First-principles data

crystal	case	theory	remark	result
polar orthorhombic (Pca21) ZrO2 with Sc on 3.12% of the cation sites and Ta on 3.12% of the cation sites	stress-free, one quasi-random Zr30ScTaO64 cell	PBEsol	not checked against measurements	calculated E_gap (counting any defect levels) 3.6 eV
magnesium-doped ZrO2, monoclinic P21/c polymorph, 3.12% cation-site substitution, 1.56% of O sites vacant as compensation	epitaxially strained to the (001) plane of the polar phase at -1% biaxial strain, in its own lowest-energy orientation, single Zr31MgO63 SQS	HSE06 on r2SCAN+rVV10 geometries	not checked against measurements	calculated E_gap (counting any defect levels) 5.2 eV
Y-doped tetragonal (P42/nmc) Hf0.5Zr0.5O2 with Y on 6.25% of cation sites and compensating vacancies on 1.56% of O sites	epitaxially strained to the (001) plane of the polar phase at +2% biaxial strain, in its own lowest-energy orientation, single Hf15Zr15Y2O63 SQS	r²SCAN	not checked against measurements; the tetragonal cell is distorted, and is tetragonal only on average	calculated E_gap (counting any defect levels) 4.6 eV
monoclinic (P21/c) HfO2 with Al on 6.25% of the cation sites and compensating vacancies on 1.56% of the O sites	clamped to the polar phase's (001) plane at +3% biaxial strain, in its own lowest orientation, one quasi-random Hf30Al2O63 cell	r²SCAN	not checked against measurements	calculated E_gap (counting any defect levels) 4.6 eV
polar orthorhombic (Pca21) ZrO2 with Ge on 12.5% of the cation sites, with the dopants filling adjacent cation planes in turn, normal to the polar phase's a axis	stress-free, Zr28Ge4O64 cell	HSE06 on r2SCAN+rVV10 geometries	not checked against measurements	calculated E_gap (counting any defect levels) 5.1 eV
La-doped tetragonal (P42/nmc) HfO2 with La on 12.5% of cation sites and compensating vacancies on 3.12% of O sites	epitaxially strained to the (111) plane of the polar phase at +2% biaxial strain, in its own lowest-energy orientation, single Hf28La4O62 SQS	HSE06 on r2SCAN+rVV10 geometries	not checked against measurements; the tetragonal cell is distorted, and is tetragonal only on average	calculated E_gap (counting any defect levels) 5.8 eV
4-layer stack of BN in Ab Ca Ab Ba stacking	stacking order: bottom → top, anions: uppercase	HSE06 on r2SCAN+rVV10 geometries	not checked against measurements	calculated E_gap 5.6 eV
Sc/F co-doped o-HfO2 (nonpolar Pbcn, Sc on 12.5% of cation sites, F on 6.25% of anion sites)	stress-free, Hf28Sc4O60F4 SQS supercell, one configuration	HSE06 on r2SCAN+rVV10 geometries	not checked against measurements	calculated E_gap (counting any defect levels) 6.5 eV
wurtzite Al0.67Sc0.33N with Ca on 2.08% of the cation sites and Hf on 2.08% of the cation sites	stress-free, one quasi-random Al30Sc16HfCaN48 cell	PBEsol	the same calculation in HSE06 missed its lab check	calculated E_gap (counting any defect levels) 3.3 eV
non-polar orthorhombic (Pbcn) HfO2 with uncompensated vacancies on 3.12% of the O sites	constrained to polar-phase (001) (ε_biaxial = 0%), own most stable orientation, Hf32O62 per cell	r2SCAN+rVV10	not checked against measurements	calculated E_gap (counting any defect levels) 1.4 eV
Cd-substituted polar orthorhombic HfO2 with Cd on 9.38% of cation sites and 4.69% of the O sites vacant to compensate it	zero stress, single Hf29Cd3O61 SQS, lowest-energy unconstrained switching path found, 32 f.u. reversed	HSE06 on r2SCAN+rVV10 geometries	the saddle is unconfirmed	calculated E_gap (at the transition state) 4.7 eV
Hf0.5Zr0.5O2 (polar orthorhombic, Pca2_1) co-doped with Gd on 12.5% and Ce on 6.25% of cation sites, with charge-compensating vacancies on 3.12% of the O sublattice	zero stress, single Hf13Zr13Gd4Ce2O62 SQS, lowest-energy unconstrained switching path found, 32 f.u. reversed	HSE06 on r2SCAN+rVV10 geometries	the polar phase is strongly distorted; a more distorted form of the stress-free polar phase is lower; 4f levels left out	calculated E_gap (at the transition state) 4.0 eV
Zn+Hf co-substituted AlN in the zinc blende structure (cation site fractions: Zn 4.17%, Hf 4.17%)	stress-free, Al44Zn2Hf2N48 SQS supercell, one configuration	HSE06 on r2SCAN+rVV10 geometries	this method missed its lab check	calculated E_gap (counting any defect levels) 3.2 eV
HfO2:Al,Nb (6.25 and 6.25 cat%, respectively) in the monoclinic P21/c phase	epitaxially strained to the (001) plane of the polar phase at -2% biaxial strain, in its own lowest-energy orientation, single Hf28Al2Nb2O64 SQS	HSE06 on r2SCAN+rVV10 geometries	not checked against measurements	calculated E_gap (counting any defect levels) 4.6 eV
Ca-doped tetragonal (P42/nmc) HfO2 with Ca on 3.12% of cation sites and compensating vacancies on 1.56% of O sites	epitaxially strained to the (001) plane of the polar phase at -1% biaxial strain, in its own lowest-energy orientation, single Hf31CaO63 SQS	PBEsol	not checked against measurements	calculated E_gap (counting any defect levels) 4.2 eV
Sn-doped polar orthorhombic (Pca2_1) HfO2 with Sn on 6.25% of the cation sites and uncompensated vacancies on 1.56% of the O sites	stress-free, Hf30Sn2O63 SQS supercell, one configuration	HSE06	not checked against measurements	calculated E_gap (counting any defect levels) 3.8 eV